Computed values

With HSE06 on r2SCAN geometries, we obtain for a Zn atom (bonded to 4 O at 1.93 to 2.12 Å) in amorphous In-Zn mixed oxide with a molar In-to-Zn ratio of 1:3 (no defects, quench #2) (remark: such values missed their lab check; a learned potential made the glass) a QCC C_Q for Zn-67 of 25.7 MHz.

Calculations on a Zn atom (bonded to 4 O; 2.46 Å from the defect) at interstitial H (charge -1; as H on metal; nearest metals Ga at 1.6 Å, Zn at 2.3 Å, Zn at 2.5 Å, In at 3.1 Å and Ga at 3.1 Å) in a-InGaZnO₄ obtained at a quenching rate of 270 K ps⁻¹ with r2SCAN meta-GGA (remark: such values missed their lab check; a learned potential made the glass; usually not the lowest form at this charge) yield a QCC C_Q for Zn-67 of -25.8 MHz and an electric field gradient asymmetry parameter of 0.16.

Calculations on a Zn atom (bonded to 5 O; 3.44 Å from the defect) at interstitial H (charge -1; as H on metal; nearest metals Zn at 1.6 Å, Ga at 2.6 Å, Zn at 2.6 Å, Zn at 3.0 Å and Ga at 3.1 Å) in amorphous Ga-Zn mixed oxide with a molar Ga-to-Zn ratio of 1:1 with HSE06 on r2SCAN geometries (remark: such values missed their lab check; a learned potential made the glass; usually not the lowest form at this charge) yield a QCC C_Q for Zn-67 of 16.9 MHz.

With LAK on r2SCAN geometries, we obtain for a Zn atom (bonded to 5 O; to 4 O without the defect; 3.07 Å from the defect) at an O vacancy holding one H (charge -1; as H on metal; the missing O was bonded to 3 In and 1 Ga; nearest metals In at 1.6 Å, In at 1.7 Å, In at 2.5 Å, In at 3.3 Å and In at 3.4 Å) in amorphous InGaZnO_x (In/Ga/Zn molar ratio 4/1/1) (remark: such values missed their lab check; a learned potential made the glass; it may ionize in a larger cell; metals trap two of the electrons, and in HSE06 such forms are almost never as stable as charge +1) a QCC C_Q for Zn-67 of -26.8 MHz.